GGA-PBEsol run on MoHfN₂ in P6̄m2, No. 187 (remark: without LO-TO splitting) finished: highest optical phonon frequency at Γ = 538 cm-1
PW91 run on NbYO₄ (001) surface in P2/c, No. 13, film 5.3 angstroms in thickness (remark: doubtful: it includes the strain energy of another functional's geometry) finished: surface energy = 0.80 J/m^2
GGA-PBEsol run on corundum-type In₂O₃ (0001) surface, film 7.3 angstroms in thickness finished: electron affinity = 5.14 eV; vs experiment: In2O3 (Ia-3): electron affinity 4.5 eV
GGA-PBE run on Ta₃NbO₈ in P4/mmm, No. 123, Sc atom occupying a Nb lattice site (Sc_Nb), 1 in every 4 substituted finished: lattice parameter along the a axis = 3.542 angstrom, cell parameter along the c axis = 10.01 angstrom, average bond length at the dopant site (8 nearest neighbors) = 2.229 angstrom, change in cell volume per atom = -0.044 %
r²SCAN run on Al4GeO8 in C2/m finished: minimum atomic pair distance r_min = 1.743 angstrom
GGA-PBE run on SnCdF₆ in R3̄, No. 148, neutral native Sn interstitial (Snᵢ), vs. pure elements, 32 atoms/cell finished: energy of formation = 0.42 eV
PBE0@PBE run on BN in Fmm2, No. 42, nanosheet, 2 layers thick finished: theoretical energy gap = 6.20 eV; vs experiment: BN (hexagonal, P63/mmc): band gap 5.9 eV (monolayer, 298 K, approximate value)
GGA-PBEsol run on MoW₂Nb in P2/m, No. 10, Hf atom occupying a Nb lattice site (Hf_Nb), +1% biaxial strain in the (001) plane (indexed on the ordered cell), 25% Hf doping finished: lattice parameter along the a axis = 2.772 angstrom, b lattice parameter = 4.544 angstrom, cell parameter along the c axis = 5.235 angstrom, average bond length at the dopant site (8 nearest neighbors) = 2.788 angstrom, change in cell volume per atom = 0.407 %
rigid-ion Morse (force field) run on LiNbO3-type MgSiO₃ finished: Voigt–Reuss–Hill shear modulus = 93.22 GPa, Young's modulus E in the Hill approximation = 243.3 GPa, C11 = 423.1 GPa, C12 = 174.7 GPa, C13 = 97.49 GPa, C33 = 323.7 GPa; vs experiment: MgSiO3 (perovskite, Pnma): shear modulus 175 GPa (298 K); MgSiO3 (phase not stated): Young's modulus 90 GPa (ceramic)
HSE03 run on ScSbSeTe₂ in R3m, No. 160, nanosheet, 2 layers thick finished: theoretical smallest direct gap = 0.757 eV
r²SCAN run on Na2CuO2 in Immm, (010) surface, 6.8 Å film finished: net magnetic moment μ = 0.20 μ_B/atom
GGA-PBEsol run on AgCo (112̄0) surface in R3̄m, No. 166, film 6.7 angstroms in thickness finished: mean nearest-neighbour (NN) spacing = 2.477 angstrom, slab thickness d between the centres of the outermost atoms = 5.598 angstrom, minimum atomic pair distance r_min = 2.259 angstrom
GGA-PBEsol run on Ti₃Na₂Cl₈ in R3m, No. 160 (remark: doubtful) finished: theoretical largest energy gap near the Fermi level = 0.457 eV
DFT-LDA run on α-cristobalite SiO₂ (100) surface, film 10.0 angstroms in thickness finished: valence band maximum below the vacuum level = 7.78 eV; vs experiment: SiO2 (amorphous): ionisation energy 9.4 eV
r²SCAN run on In3P2As in P3m1, (11-20) surface, 8.4 Å film finished: mean nearest-neighbour (NN) spacing = 2.546 angstrom, slab thickness d between the centres of the outermost atoms = 7.078 angstrom, minimum atomic pair distance r_min = 2.516 angstrom
PET-OMat-S (machine-learned potential) run on Ni₄Mn₄Co₄Cu₃Fe in I4mm, No. 107 finished: atomic volume = 11.6 Å^3/atom